Simulation summary

| Crystal | Space group | Theory | Average volume per atom [Å^3/atom] |
|---|---|---|---|
| CsRbHgTe | No. 129 | HSE06 | 43.9 |